First-principles data

When LuScO₂Br₂ [P4mm] is calculated with PBE+D3(BJ) (remark: doubtful), the harmonic mean of the directional hole effective masses is 0.784 m_0.